First-principles data

crystal & case & theory & remark & result \\
\hline
α-cristobalite SiO$_2$(101) with 4.9 Q3 silanols per nm² & etch step (*O)3SiF + HF(g) + NH3(g) → (*O)2SiF2 + *OH + NH3(g) (HF breaking the Si-O back bond, with NH3 as the proton's relay), in-plane supercell area: 1.63 nm2 & r2SCAN+rVV10 & not checked against measurements; a proton is already shared or passed in the adsorbed state & coadsorption energy of the two molecules before reaction (negative = bound) -1.67 eV \\
hydrogen-terminated germanium (111) with one Ge-H bond per top-layer atom & etch step (*Ge)2Ge(OH)2 + H2O(g) + H2O(g) → (*Ge)Ge(OH)3 + *GeH + H2O(g) (H2O breaking the Ge-Ge back bond, with a second H2O as the proton's relay; once the site has reacted with 1 H2O), lateral cell size: 1.25 nm² & HSE06-D3(BJ)//r2SCAN+rVV10 with a ωB97M-V cluster correction & not checked against measurements & coadsorption energy E$_{coads}$ of both reactant molecules (negative = bound) -0.93 eV; relative energy of the separated products (separated reactants = 0) 0.25 eV; ΔE (separated reactants → adsorbed products) -0.16 eV; E$_{des}$ of the gaseous product 0.41 eV \\
amorphous Si$_3$N$_4$ functionalized with NH$_2$ (4.3/nm²) and NH (4.3/nm²) & etch step (*N)3Si(NH2) + HF(g) + H2O(g) → (*N)2SiF(NH2) + *NH + H2O(g) (HF breaking the Si-N back bond, with H2O as the proton's relay), Si center with Si-N distances of 1.72, 1.75, 1.77 and 1.77 Å before reaction, 1.77 Å bond cleaved, 1.16 nm² simulation cell & HSE06-D3(BJ)//r2SCAN+rVV10 & not checked against measurements; a proton is already shared or passed in the adsorbed state; one patch of a glass that a learned potential made; one site of one small amorphous model; the surface is metastable, as it has a lower form & coadsorption energy E$_{coads}$ of both reactant molecules (negative = bound) -1.54 eV \\
GaN (0001) slab carrying 0.75 F per top Ga & etch step *GaF2 + *N + HF(g) + H2O(g) → *GaF2-F + *N-H + H2O(g), where F is shared with Ga (HF splitting its H-F bond over GaF2 and N, with H2O as the proton's relay), in-plane supercell area: 1.05 nm2 & r2SCAN+rVV10 & not checked against measurements; the polar slab has an unscreened field & coadsorption energy of the two molecules before reaction (negative = bound) -3.26 eV \\
(10$\bar{1}$0) face of AlN with all outermost Al singly NH$_2$-terminated and all outermost N singly H-terminated & reaction N-AlCl2* + NH3 + NH3 → N-AlCl(NH2)* + NH3·HCl (co-reactant's ligand exchange; following N-H* + AlCl3 → N-AlCl2* + HCl; the grafted Al is bonded to one N and two NH2 of the surface), computational cell spanning 0.93 nm^2 & r2SCAN+rVV10 & not checked against measurements & coadsorption energy of the two molecules before reaction (negative when bound) -0.95 eV \\
fluorinated anatase TiO$_2$(101) carrying 5.2 on-top (terminal) and 5.2 bridging F per square nanometre & etch step *TiF + *O + HF(g) + HF(g) → *TiF-F + *O-H + HF(g), where F is shared with Ti (HF splitting its H-F bond over TiF and O, with a second HF as the proton's relay), at a site with one Ti that starts bonded to O at 1.86, O at 1.93, O at 1.93, O at 1.96, O at 2.00 and F at 1.98 Å, 1.16 nm² cell & r2SCAN+rVV10 & not checked against measurements & coadsorption energy E$_{coads}$ of both reactant molecules (negative = bound) -0.73 eV; relative energy of the separated products (separated reactants = 0) 0.39 eV; ΔE (separated reactants → adsorbed products) -0.02 eV; E$_{des}$ of the gaseous product 0.42 eV \\
a-Si$_2$N$_2$O slab carrying 1.7 NH$_2$, 3.4 OH and 3.4 NH per nm² of surface & etch step (*NH)2(*O)Si(OH) + HF(g) + H2O(g) → (*NH)2SiF(OH) + *OH + H2O(g) (HF breaking the Si-O back bond, with H2O as the proton's relay), at the silicon atom that originally has 1.62 and 1.66 Å Si-O bonds and 1.70 and 1.73 Å Si-N bonds, losing the 1.66 Å bond, 1.18 nm² per cell & r2SCAN+rVV10 & not checked against measurements; one patch of a glass that a learned potential made; one site of one small amorphous model; the surface is metastable, as it has a lower form & coadsorption energy E$_{coads}$ of both reactant molecules (negative = bound) -1.64 eV \\
GaAs(110) passivated by one OH on each outermost Ga and one H on each outermost As & etch step *Ga + *OH + HF(g) + NH3(g) → *Ga-F + H2O(g) + NH3(g) (HF turning OH into H2O, with NH3 as the proton's relay), in-plane supercell area: 1.35 nm2 & rev-vdW-DF2//r2SCAN+rVV10 & not checked against measurements; the surface is metastable, as it has a lower form & coadsorption energy of the two molecules before reaction (negative = bound) -1.31 eV; ΔE$_r$ from isolated reactants to desorbed products -0.38 eV; ΔE$_{rxn}$ (separated reactants → adsorbed products, before desorption) -1.47 eV; desorption energy of the two gaseous products together 1.09 eV \\
zinc-blende ZnS(110), with one H2S for each top Zn, a third of them split into SH and H & etch step *Zn + *SH + HF(g) + NH3(g) → *Zn-F + H2S(g) + NH3(g) (HF turning SH into H2S, with NH3 as the proton's relay), 1.22 nm² cell & HSE06-D3(BJ)//r2SCAN+rVV10 & not checked against measurements & coadsorption energy of the two molecules before reaction (negative = bound) -1.29 eV; ΔE$_r$ from isolated reactants to desorbed products 0.28 eV \\
hydroxylated β-Ga$_2$O$_3$(010) with surface densities of 5.8 nm⁻² terminal OH and 5.8 nm⁻² bridging OH & etch step *Ga + *OH + HF(g) + H2O(g) → *Ga-F + H2O(g) + H2O(g) (HF turning OH into H2O, with H2O as the proton's relay), lateral cell size: 1.37 nm² & HSE06-D3(BJ)//r2SCAN+rVV10 & not checked against measurements & coadsorption energy E$_{coads}$ of both reactant molecules (negative = bound) -1.23 eV; relative energy of the separated products (separated reactants = 0) 0.22 eV; E(separated products) − E(separated reactants) at the best site found -0.38 eV; ΔE (separated reactants → adsorbed products) -1.68 eV \\
hydroxylated monoclinic HfO2(001), with 7.6 bridging OH per nm² & etch step *Hf + *OH + HF(g) + HF(g) → *Hf-F + HF(g) + H2O(g) (HF turning OH into H2O, with a second HF as the proton's relay), 1.06 nm² cell & ωB97M-V//r2SCAN+rVV10 & not checked against measurements & coadsorption energy of the two molecules before reaction (negative = bound) -1.27 eV; ΔE$_r$ from isolated reactants to desorbed products 0.26 eV; best-site net reaction energy including product desorption, relative to the separated reactants -0.44 eV; ΔE$_{rxn}$ (separated reactants → adsorbed products, before desorption) -1.69 eV \\
Si$_{0.5}$Ge$_{0.5}$(100) surface with OH on the Si atom and H on the Ge atom of every dimer, on alternating sides of the dimer row & etch step (*Ge)2(*GeH)Si(OH) + H2O(g) + H2O(g) → (*Ge)2Si(OH)2 + *GeH2 + H2O(g) (H2O breaking the Si-Ge dimer bond, with a second H2O as the proton's relay), cleavage of the 2.46 Å bond of the Si initially coordinated by O at 1.66 Å and Ge at 2.39, 2.39 and 2.46 Å, cell area 1.22 nm² & r2SCAN+rVV10 & not checked against measurements; one random arrangement of the alloy & coadsorption energy E$_{coads}$ of both reactant molecules (negative = bound) -1.35 eV; relative energy of the separated products (separated reactants = 0) -1.01 eV; E(separated products) − E(separated reactants) at the best site found -1.07 eV; ΔE (separated reactants → adsorbed products) -1.35 eV; E$_{des}$ of the gaseous product 0.34 eV \\
hydroxyl-covered wurtzite ZnO(0001) bearing 5.6 μ-OH per nm² & etch step *Zn + *OH + HF(g) + NH3(g) → *Zn-F + H2O(g) + NH3(g) (HF turning OH into H2O, with NH3 as the proton's relay), lateral cell size: 1.08 nm² & RPBE//r2SCAN+rVV10 & not checked against measurements; the polar slab has an unscreened field & coadsorption energy E$_{coads}$ of both reactant molecules (negative = bound) -0.31 eV; relative energy of the separated products (separated reactants = 0) -0.47 eV; E(separated products) − E(separated reactants) at the best site found -0.58 eV; ΔE (separated reactants → adsorbed products) -1.52 eV \\